DFT results

## slab of Pca2_1 Hf0.5Zr0.5O2(111) in contact on both sides with the (111) surface of short-circuited rhodium electrodes, 6 cation planes thick, ordered alloy, fcc Rh strained to fit the film, abrupt single-domain model, polarization counted from cubic fluorite, at the interface that the polarization points toward
r²SCAN+rVV10 results
remark: not checked against measurements
vertical distance between the outermost film cations and the electrode's surface plane: 2.74 Å
electrode rumpling (first atomic layer): 0.19 Å
QTAIM charge per unit area on the closer half of the electrode: -1.14 e/nm²
mean O Bader charge (outermost O sites of the film): -1.25 e
z(outermost O) − z(outermost cations) in the film (z pointing outward): 0.78 Å

## one Ni atom on free-standing monolayer 1H-TaS2 with one S vacancy in the upper face
rev-vdW-DF2 results
remark: not checked against measurements
crossing barrier from the upper face to the lower face, with the landed adatom as initial state: 1.85 eV
Ea for penetration of the sheet from below, from the landing site: 2.11 eV
permeation barrier across the sheet, referenced to the lowest-energy site: 2.11 eV

## EtOH adsorbed on a free monolayer of h-BN, coverage 0.74 per nm², intact
r²SCAN+rVV10 results
O-H(ads)···N hydrogen bond length (shortest, H···N): 2.38 Å

## Si(001)–HfO2 interface, O atom (bonded to 3 Hf at 1.99 to 2.32 Å; 3.3 Å from the defect's centre; 3.0 Å into the amorphous HfO2 from the interface) at an O vacancy (charge +2; 4.2 Å into the amorphous HfO2 from the interface) in a stack
PBEsol ΔSCF on HSE06 geometries results
remark: atoms' shifts narrowly missed their lab check; one small model of the interface; includes a wider rearrangement of the stack; atoms move off their sites; the defect has rebonded away from its first site; not converged with the cell's size
O 1s binding energy shift relative to the average inside the defect-free amorphous HfO2: 0.81 eV
initial-state component of the O 1s binding-energy shift, referenced to the average peak position inside the pristine a-HfO2: 0.93 eV
final-state contribution to the O 1s core-level shift relative to the mean line inside defect-free amorphous HfO2: -0.12 eV

## AlMe3 adsorbed on fluorinated α-Al2O3(0001), with 15.3 bridging F per nm², non-dissociative adsorption, θ = 0.73 nm⁻²
RPA@PBEsol//r²SCAN+rVV10 results
remark: not checked against measurements; counts from the monomer, though the vapour can be largely dimers
adsorption energy E_ads (negative = exothermic): -0.23 eV

## a-SiCN:H with 39 at.% H (modeled as Si36N22C28H54), one Cl2 molecule, guest in the most stable position of one cell, its centre 2.85 Å from the nearest atom of the empty glass, nearest guest–host pair Cl–H at 2.44 Å
r²SCAN+rVV10 results
remark: not checked against measurements; the glass is a bond-switching model; for the intact gas, which may also react with the glass
E_sol (vs. free gas, < 0 if bound): -0.48 eV
zero-point vibrational energy (ZPVE) correction to the solution energy: 0.02 eV

## bimolecular oxidative-addition reaction between Pt(CH3)2(g) and H2O(g) producing PtH(CH3)2(OH)(g)
CCSD(T)//ωB97X-D3(BJ) results
remark: the same calculation in ωB97M-V missed its lab check on transition metals' reaction enthalpies
ΔrH(298 K): -0.9 kJ/mol

## Al(CH3CH(CH2)CH3)3 adsorbed on Al-terminated RuAl(100) precovered with 14.9 Al per nm², 1.61 nm² surface supercell
rev-vdW-DF2 results
remark: this method missed its lab check on clean surfaces; an adsorbed state may be short-lived; the layer is metastable; it binds differently on the clean surface
change in E_ads with respect to the pristine surface (positive = less strongly bound): 0.35 eV

## Mo(110) + 14.3 F/nm² (adsorbed on the bare surface), reaction HF(g) → F(surface) + 1/2 H2(g), surface unit cell of 0.84 nm²
r²SCAN+rVV10 results
remark: this method missed its lab check
mean energy of reaction for building up this coverage from zero: -1.46 eV

## AlN(10-10) slab with 2.2 HCl per nm² adsorbed on its originally bare surface, surface unit cell of 0.93 nm²
r²SCAN+rVV10 results
remark: from a provisional projection
⟨ICOHP⟩ of H–N bonds, added H bound to 1 N: -8.53 eV
average covalent bond order ICOBI between H and N for newly added H bonded to 1 N: 0.83

## the gas-phase reaction [GaH2(OEt)]2 → 2 GaH2(OEt)
CCSD(T)//PBE0-D3(BJ) results
remark: not checked against measurements
dissociation enthalpy (T = 298 K): 198.0 kJ/mol

## vacancy-compensated Sc-doped Pca2₁ Hf0.5Zr0.5O2, Sc on 12.5% of cation sites and vacancies on 3.12% of O sites, (111) layer biaxially strained by +2%, one Hf14Zr14Sc4O62 quasirandom cell, no configurational averaging
r²SCAN+rVV10 results
remark: not checked against measurements; the polar phase is strongly distorted
mean static dielectric constant at fixed strain: 33.4
εzz^S (static, z along the film normal): 29.2
average high-frequency dielectric constant ε∞: 4.79
static dielectric constant for E ∥ a (long axis), clamped cell: 21.0
constant-strain static dielectric constant, b-axis component: 29.6
polar-axis (c) static dielectric constant, strain-clamped: 49.4

## AlRe2 (space group No. 139), N in an interstitial position
RPBE + defect scattering theory results
remark: not checked against measurements
direction-averaged residual resistivity per atomic percent in the dilute limit: 15.7 μΩ cm per at.%

## nitrided SiO2 film on the polar 4H-SiC surfaces, Si atom (bonded to 4 O at 1.58 to 1.80 Å; 3.0 Å from the defect's centre; 3.8 Å into the amorphous SiO2 from the interface at the Si face (0001) of 4H-SiC) at an O vacancy (charge +2; 5.4 Å into the amorphous SiO2 from the interface at the Si face (0001) of 4H-SiC) in a stack
r²SCAN ΔSCF on HSE06 geometries results
remark: atoms' shifts narrowly missed their lab check; one small model of the interface; atoms move off their sites; the frozen core made Si's shifts 12% too large in test molecules; includes this model's interface dipole
ΔEB(Si 2p) relative to the mean EB inside the 4H-SiC without the defect: 4.66 eV

## dehydrated a-SiO2 (strained, exposed Si sites, 1.4 free OH nm⁻²), C atom (in C5H5Mg; bonded to H, 2 C and Mg; one of 5 alike) of reacted MgCp2 (split into C5H5Mg (on O) and C5H5 (on Si)), surface coverage 0.69 nm⁻²
HSE06 ΔSCF on r²SCAN+rVV10 geometries results
remark: its lab check passed, but had no case like this; one small patch, and a learned potential made the glass; the surface is metastable, as it has a lower form; other products may be lower
EB(C 1s) (adsorbate-free surface E_vac = 0, calibrated to one experimental line): 290.32 eV

## O-terminated TiN(111) with 1 ML O on the sites of the next N layer and H on 1/3 of the O atoms, reaction pyridine → C5H4N* + H* (by C-H scission), 0.93 nm² supercell, gas pressure 10 Pa
transition-state theory on optB88-vdW//r²SCAN+rVV10 results
remark: r2SCAN+rVV10 missed its lab check on sticking probabilities; from a constrained structure, not a true saddle; with estimated vibrations
log₁₀ of the net reaction rate per surface site (s⁻¹) at 150 °C, side reactions ignored: -34.0
log₁₀ of the net reaction rate per surface site (s⁻¹) at 250 °C, side reactions ignored: -27.5
log₁₀ of the net reaction rate per surface site (s⁻¹) at 350 °C, side reactions ignored: -23.1
log₁₀ of the net reaction rate per surface site (s⁻¹) at 450 °C, side reactions ignored: -20.3

## clean Ta(110), surface Ta atom (bonded to 10 Ta, and to 2 C and Ru of the adsorbate; 0.1 Å above the adsorbate-free surface's top heavy atom) beside the adsorbed product of the step Ru(dmbd)(CO)3 → Ru(dmbd)(CO)2* + CO* (dmbd = 2,3-dimethylbutadiene), surface coverage 0.81 nm⁻²
RPBE ΔSCF on r²SCAN+rVV10 geometries results
remark: its lab check passed, but had no case like this; the product may have lower forms
EB(Ta 4f7/2) (EF = 0, calibrated to one experimental line): 22.25 eV
XPS chemical shift of Ta 4f7/2 from the substrate component: 0.68 eV

## CH3CH2CH3 adsorbed on Si-terminated ZrSi2(021) (axes c < a < b)
optB88-vdW//rev-vdW-DF2 results
remark: the same calculation in rev-vdW-DF2 missed its lab check
E_ads (negative if bound): -0.37 eV
E_f (vs. CH4(g), H2(g)): 0.97 eV

## an antiparallel bilayer of HfS2 sliding from AbC AcB to AbC BaC stacking, at +4% biaxial strain, sites lettered from the bottom, anions in capitals
LDA results
remark: the same calculation in r2SCAN+rVV10 missed its lab check
FK-model width of a shear domain boundary: 4.78 nm

## ScAl3 (space group No. 221), freestanding 0.72 nm thick membrane with (110) surface orientation, made, 5 atomic layers, Al-terminated on both sides, ordered O adlayer of 4.2 atoms/nm² on the top surface, T = 300 K, transport along [001]
RPBE on rescaled r²SCAN geometries results
remark: not checked against measurements
ballistic conductance per unit width for a Fermi level shift of -0.2 eV: 4.04 G₀/nm
ballistic conductance per unit width for a Fermi level shift of -0.1 eV: 3.21 G₀/nm
ballistic conductance per unit width for a Fermi level shift of +0.1 eV: 3.86 G₀/nm
ballistic conductance per unit width for a Fermi level shift of +0.2 eV: 4.38 G₀/nm

## ALD surface step NH3* + O* → NH2* + OH* on Ru(0001) with 7.9 nm⁻² of preadsorbed O, 1.02 nm² surface supercell
RPBE//rev-vdW-DF2 results
remark: no saddle was found on the path
energy of the highest point on the proposed reaction path with respect to the isolated adsorbed products: 0.45 eV
highest energy along the proposed pathway minus the clean-surface value, both relative to the gas phase: 0.81 eV

## MoO2(NH2)Cl* → MoO2Cl* + NH2* on the Mo/N-terminated β-Mo2N(001) surface
r²SCAN+rVV10//rev-vdW-DF2 results
remark: the same calculation in rev-vdW-DF2 missed its lab check
energy barrier for the surface reaction from the adsorbed initial state: 0.95 eV

## the reaction Ta(NH2)F5* + H* → Ta(NH2)F4* + HF* on N-terminated ε-TaN(10-11)
RPBE//rev-vdW-DF2 results
remark: a bond is so stretched that an adsorbate may be little more than its pieces; freeing the products takes more than this barrier; the barrier may be far too high, as the path may not begin at the reactant's lowest pose; the path may not begin at the reactant's pose; only an estimate, as no saddle converged; a reactant or product has no intact minimum
activation energy relative to the separately adsorbed reactants: 1.23 eV

## amorphous In-Ga-Zn-O (In:Ga:Zn = 1:3:6), O atom (bonded to 3 Zn; 2.68 Å from the defect) at an O vacancy (charge +2; the missing O was bonded to 1 Ga and 3 Zn; nearest metals Zn at 2.2 Å, Ga at 2.5 Å, Zn at 2.6 Å, Zn at 2.7 Å and Zn at 3.4 Å)
LAK on r²SCAN geometries results
remark: such values missed their lab check; a learned potential made the glass
NQCC C_Q for ¹⁷O: 3.88 MHz

## amorphous Si3N4 surface with 4.3 NH2 nm⁻² and 4.3 NH nm⁻², tetrakis(dimethylamido)titanium adsorbed on a full inhibitor layer of acetylacetone (enol) (bound by Hacac + NH2* → C5H7O2* + NH3; 3.4 per nm²), 1.16 nm² supercell, gas pressure 10 Pa
transition-state theory on optB88-vdW//r²SCAN+rVV10 results
remark: not checked against measurements; one patch of a glass that a learned potential made; the slab has a lower form; with estimated vibrations
common logarithm of the fraction of sites occupied by the intact molecule at equilibrium at 250 °C, disregarding reactions: -6.3

## atomic C on the stepped Ir(211) surface, 1.4 C atoms/nm², most stable site
rev-vdW-DF2 results
smallest of the three carbon vibration frequencies in the rigid-lattice approximation: 506 cm⁻¹
second lowest of the three C normal-mode frequencies in a rigid host: 571 cm⁻¹
wavenumber ν̃ of the highest of three localised carbon vibrations in a static lattice: 589 cm⁻¹

## hydrolytic cleavage of the titanium–oxygen bond of the TiO2 model compound Ti(OH)3-OTi(OH)3 by H2O in an aqueous medium, microsolvated by 3 additional waters, hydrolysis in pure water
ωB97M-V/C-PCM//B3LYP-D4 results
remark: this method missed its lab check; the change with temperature is unreliable; the metal has fewer neighbors than in many solids, so may react far more easily than its film; the metal may hold too few waters; ωB97M-V's barriers on metals are below measured ones; forms with a further bridge, which can be much lower, were left out
log10 of the reaction rate per bond in 1/s from the Eyring equation for pure water at 80 °C: 5.4
log10 of the reaction rate per bond in 1/s from the Eyring equation for pure water at 160 °C: 5.0

## gas-phase reaction Zn(OEt)2 → Zn(OH)(OEt) + C2H4
ωB97M-V//PBE0-D3(BJ) results
remark: not checked against measurements
ΔH‡ (298 K), one step: 251.1 kJ/mol
Gibbs free energy of activation at 298 K and 1 bar (one step): 248 kJ/mol
Gibbs free energy of activation at 500 K and 1 bar (one step): 246 kJ/mol
Gibbs free energy of activation at 700 K and 1 bar (one step): 243 kJ/mol

## H-terminated Ge(100)-(2×1) (one H per dimer atom), band of the symmetric C-H stretch of CH2 bonded to C and N (2 modes per cell) at the reacting site after the step Ge-H* + Hf(NEtMe)4 → Ge-Hf(NEtMe)3* + HNEtMe, 1.3 nm² supercell
r²SCAN+rVV10 results
remark: the product may have lower forms
d_avg of the bonds involved in the stretching mode: 1.104 Å
longitudinal interatomic force constant (Cartesian IFC) of the bond: 26.6 eV/Å²

## low-density a-InGaZnO4 (ρ = 5.24 g/cm³), In atom (bonded to 4 O; 3.97 Å from the defect) at an O vacancy holding one H (charge +1; as H on metal; the missing O was bonded to 2 Ga and 1 Zn; nearest metals Ga at 1.8 Å, Ga at 2.1 Å, Zn at 2.7 Å, In at 3.6 Å and In at 3.9 Å)
r²SCAN results
remark: not checked against measurements; a learned potential made the glass; without the cell's charged background, about 0.2 eV higher per unit of positive charge; with the core hole its sign may differ
initial-state In 1s binding energy relative to the average for indium in the defect-free film: 0.40 eV
change in the atom's initial-state In 1s binding energy on introducing the defect: 0.08 eV

## splitting of CH3CH* into CH3* and CH* on Al-terminated γ-TiAl(110)
r²SCAN+rVV10//rev-vdW-DF2 results
remark: not checked against measurements; the slab's lower magnetic state isn't used
reaction energy E_rxn, non-interacting separate adsorbates: 0.00 eV

## gas-phase reaction VBr → V + Br
a collision-limit estimate on r²SCAN-D4//PBE0-D3(BJ) results
remark: not checked against measurements; a ground state's spin is unsure
upper limit of log10 k∞ (k∞ in s⁻¹) at 200 °C: -31.9
upper limit of log10 k∞ (k∞ in s⁻¹) at 300 °C: -23.8
upper limit of log10 k∞ (k∞ in s⁻¹) at 400 °C: -18.1